Computed values

Crystal; Space group; Theory; Mean electron effective mass [m_e]
KBiPo2; R-3m; r2SCAN+rVV10; 0.10
BaLa2(Te3O8)(TeO3)2; C2/c; r2SCAN; 4.10
LaPr2N3; Immm; r2SCAN; 0.15
In2AsP; I-42d; r2SCAN+rVV10; 0.05
SrPrCuSe2S; Cmcm; r2SCAN; 0.60
C13H20BNO2; P-1; r2SCAN+rVV10; 4.10
Cs2PaCl6; P-3m1; r2SCAN+rVV10; 11.00
Rb6Au2Br3Cl; C2/m; r2SCAN+rVV10; 0.76
MgFe11O18; P1; r2SCAN+U; 6.00
Na6Hf2O7; P-1; r2SCAN; 0.62
C11H13BrN2O; P2_1; r2SCAN+rVV10; 7.10
CsRb4KSb2; P-6m2; r2SCAN+rVV10; 0.18
KSn(SO4)F; P-1; r2SCAN; 1.20
Cs3LiPa2Se6; C2/m; r2SCAN+rVV10; 2.10
LiTl2TiCl6; C2/m; r2SCAN+U+rVV10; 6.90
Y3PO3; C2/m; r2SCAN; 1.90
RaPbCl4; P4/mmm; r2SCAN+rVV10; 0.46
RbTlMgF4; I4mm; r2SCAN; 0.65
BaAg2AlF8; P-1; r2SCAN; 7.70
Rb2Np3ZrO12; R-3m; r2SCAN; 3.20
Ba2CaAl2As4; C2/m; r2SCAN+rVV10; 0.32
Ca2CdBiP; Cmc21; r2SCAN+rVV10; 0.17
RbLuFeO3; Cmcm; r2SCAN+U; 0.57
NaAlP2O7; P2_1/c; r2SCAN; 0.51
CuGaCrO4; P4_122; r2SCAN+U; 6.40
Rb2NaNp3S8; Pc; r2SCAN+rVV10; 5.50
SnSe; R3m; r2SCAN+rVV10; 0.10
CsAg3Cd4F12; Im-3; r2SCAN; 0.45
NaTlCd2O4; I4/mmm; r2SCAN; 0.20
SrCa4Se5; C2/m; r2SCAN+rVV10; 0.40
La4Cu6MnS10; P-1; r2SCAN; 5.80
Li3NdHo2Se6; C2/m; r2SCAN; 0.45